| compound | system | functional | remark | result |
|---|---|---|---|---|
| interstitial O in amorphous InGaZnO₄ (cooling rate of 270 × 10¹² K/s) | at a site where it rests at charge 0 as a peroxide ion, with O bonded to Ga at 1.84 Å, Zn at 2.01 Å, and O bonded to In at 2.13 Å | HSE06 (relaxed in HSE06) | a learned potential made the glass; not checked against measurements, and a related check on crystals missed; one site in one model; a lower form of another sort isn't counted | effective U parameter (correlation energy) -0.52 eV |
| V_Si near the interface of 4H-SiC with SiO₂ on both polar c-plane faces | 1.3 Å from the SiO₂/4H-SiC(000-1) interface (C face, interface 2), on the SiC side, site bonded to 4 C | DFT (r2SCAN) | one site in one model; the defect moves or rebonds away from this site; the same calculation in HSE06 missed its lab check | U_eff = E(q+1) + E(q−1) − 2E(q) at q = +1 1.46 eV; U_eff = E(q+1) + E(q−1) − 2E(q) at q = 0 -0.28 eV; U_eff = E(q+1) + E(q−1) − 2E(q) at q = -1 1.17 eV; U_eff = E(q+1) + E(q−1) − 2E(q) at q = -2 1.43 eV |